Computed values

GGA-PBEsol gives tetragonal Mg2MnNi2 (I4/mmm, #139) (remark: the magnetic order is undecided) a magnetic moment of 0.00 μB/atom.
r²SCAN predicts that orthorhombic Y2ScPd (Pnma, #62) has a formation energy of -0.45 eV/atom.
GGA-PBEsol gives the ZrN/1.8 nm HfO2/0.7 nm SiO2 gate stack with 1 Zr in the cap plane, 3 N in the oxygen plane, 4 Hf in the contact plane and 4 C in the second plane a work of separation of 7.43 J/m².
RPBE gives the (110) face of tetragonal titanium diphosphide (TiP2) (I4/mcm, #140) an adsorption energy of H by RPBE of -0.03 eV, an adsorption energy of OH by RPBE of -0.19 eV and an adsorption energy of H less that of OH by RPBE of 0.16 eV.
r²SCAN gives rhombohedral strontium metatantalate (SrTa2O6) (R32, #155) a magnetic moment of 0.00 μB/atom.
VASP (PBEsol with hybrid band edges) predicts that SiGe alloy (Ge fraction: 10%, dopant: Ga, doping level: 10^15.2/cm³, growth temperature: 425 °C) has a log10 of the holes per cm³ of 15.20, an acceptor level of 0.0396 eV, a log10 of the solubility per cm³ of 17.93 and a supersaturation of -0.533 eV.
r²SCAN-D4 predicts that Zn-ZIF with CH3 at the 2-position and F at the 4- and 5-positions of the linker has a stiffness under even strain of 9.69 GPa and a largest sphere that fits of 10.3 Å.
r²SCAN gives tetragonal AcNiGaGe2 (I4mm, #107) a magnetic moment of 0.00 μB/atom.
Our DFT code (PBE) gives HfN on nitride planes Al·Al·Al·Al·Al·Al·Al·Al·Al·Al on GaN at −2% strain, Al in channel plane 4 (remark: planes in order from the GaN) a sheet density of 27.2 10¹²/cm², a mean barrier height of 1.20 eV, a least buckling of a nitride plane of 0.60 Å, a depth of the electron gas of 15.1 Å and a subband splitting of 0.286 eV.
r²SCAN gives α-BaZn2As2 a magnetic moment of 0.00 μB/atom.
GGA-PBE predicts that TiS2 (Immm) has a formation energy of -1.15 eV/atom. Experimentally, TiS2 (hexagonal, P-3m1) has a formation enthalpy of -407.1 kJ/mol (298 K).
r²SCAN+rVV10 gives cubic thallium vanadium sulfide (Tl3VS4) (I-43m, #217) a density of 6.23 g/cm³, an energy above competing phases of -82 meV/atom and a cohesive energy of 3.76 eV/atom. In the lab, it shows a density of 6.24 g/cm³ (cubic).